Task: estimate the r²SCAN result for GaGePtRu [F-43m].
Answer: theoretical density 12.68 g/cc, mean nearest-neighbour (NN) spacing 2.652 Å, cell parameter a 6.124 Å and mean bond length between the Pt site and its 8 nearest neighbours 2.652 Å

Task: estimate the HSE06+D3(BJ) result for ZrTiS6 [Pm] (+5.4% shear strain between [010] and [001]).
Answer: calculated energy gap 1.40 eV

Task: estimate the PET-MAD-S 1.6 (machine-learned potential) result for L21 MgNi2Sb (remark: without LO-TO splitting).
Answer: maximum zone-center phonon frequency (no LO-TO splitting) 279 cm-1

Q: What does GGA-PBEsol give for Sr2CdH6 [Fm-3m]?
A: The C44 is 32.53 GPa, the Poisson's ratio (Hill) is 0.210, the isotropic aggregate V_P is 4.415 km/s, the polycrystalline shear wave velocity is 2.675 km/s and the Debye characteristic temperature from elastic data is 380.0 K.